Computed values

crystal & system & functional & remark & ΔE_elec of the reactant complex vs. separated reactants [kJ/mol] & TS electronic energy relative to free reactants (Zr-O bond breaking) [kJ/mol] & Eel(product complex) − Eel(separated reactants) [kJ/mol] \\
\hline
the aqueous cleavage of the Zr-O bond of Zr(OH)2F-OZr(OH)3 (a cluster model of ZrO2) by acid hydrolysis with H3O⁺ & 3 further explicit waters, etchant at 1 mol/L, hydrolysis & ωB97M-V/SMD//B3LYP-D4 & this method missed its lab check; includes the metal's uptake of water; the metal may hold too few waters; forms with a further bridge, which can be much lower, were left out & -189.7 & -130.0 & -146.8 \\